Calculations on NaBrF2 (R-3m) ((0001) biaxial strain, ε_∥ = -3.6%, ε_⊥ = 0) with PET-OMat-S (machine-learned potential) yield an energy relative to the unstrained cell of 8.491 meV/atom and a mean in-plane stress, positive in tension of -2.191 GPa.

Calculations on Sc5Ge3 (P6_3/mcm) ((0001) biaxial strain, ε_∥ = +3%, ε_⊥ = 0) with HSE06 yield an energy relative to the unstrained cell of 28.01 meV/atom and a mean in-plane stress, positive in tension of 6.940 GPa.

With PET-OMAD-S (machine-learned potential), we obtain for zinc sulphide (P3m1) ((11-20) biaxial strain, ε_∥ = -2.4%, ε_⊥ = 0) an energy relative to the unstrained cell of 12.85 meV/atom and a mean in-plane stress, positive in tension of -4.687 GPa.

Calculations on GaAl4BP6 (Cm) (+1% uniaxial strain along [010]) with GFN1-xTB (tight binding) yield an energy relative to the unstrained cell of 0.666 meV/atom and a uniaxial stress, positive in tension of 1.069 GPa.

With PBEsol, we obtain for delafossite copper gallium oxide (under +2.25% shear between [1-100] and [0001]) an energy relative to the unstrained cell of 0.519 meV/atom and a shear stress of 0.659 GPa.

Calculations on CrSn2 (P6_222) (-1.5% (0001) biaxial strain) with SevenNet-0 (machine-learned potential) yield an energy relative to the unstrained cell of 2.233 meV/atom and a mean in-plane stress, positive in tension of -1.122 GPa.

With EAM (force field), we obtain for Ti4NiAg (P4/mmm) (+1% (110) biaxial strain) an energy relative to the unstrained cell of 1.291 meV/atom and a mean in-plane stress, positive in tension of 1.219 GPa.

Calculations on BaSr2Mg3O6 (C2) (under +1.5% shear between [100] and [010]) with rigid-ion Morse (force field) yield an energy relative to the unstrained cell of 0.248 meV/atom and a shear stress of 0.328 GPa.